Calculated properties

crystal & symmetry & system & theory & heat of solution of Cd on V's site [eV] & heat of solution of Cd on V's site at saturation [eV] & change of volume by one atom of Cd on V's site [Å³] \\
\hline
V2B3 & Cmcm & dilute Cd solute & DFT-r2SCAN & 3.92 & 3.92 & 7.2 \\